Calculations on interstitial H (charge +1; 7.8 Å into the Si from the interface; nearest its centre are H at 0.0 Å, Si at 1.6 Å and Si at 1.6 Å) in a stack of SiO2 on (110)-oriented Si with PBEsol on HSE06 geometries (remark: atoms' shifts narrowly missed their lab check; one small model of the interface) yield a defect-induced initial-state Si 2p binding-energy shift averaged over 2 atoms 1.6 Å from the defect center of 0.94 eV, a change in initial-state Si 2p binding energy caused by the defect at one atom 2.9 Å from its centre of 0.35 eV, a defect-induced initial-state Si 2p binding-energy shift averaged over 2 atoms 3.0 Å from the defect center of 0.35 eV, a defect-induced initial-state Si 2p binding-energy shift averaged over 3 atoms 3.2 Å from the defect center of 0.38 eV, a defect-induced initial-state Si 2p binding-energy shift averaged over 4 atoms 3.8 Å from the defect center of 0.30 eV and a defect-induced initial-state Si 2p binding-energy shift averaged over 3 atoms 4.0 Å from the defect center of 0.29 eV.

Calculations on a complex of antisite C on the Si sublattice and Cl replacing C (C_{Si}–Cl_{C}) in 4H-SiC (4H polytype, charge +2, spin 1/2, on the hexagonal site of Si and the quasi-cubic site of C, about Cs symmetry, nucleus: Si with 4 C at 1.87 to 1.92 Å, 2.8 Å from the atom with the most spin, mean of 2 alike) with r2SCAN on HSE06 geometries yield an integrated spin magnetization in the atom's Voronoi volume of 0.010 electrons.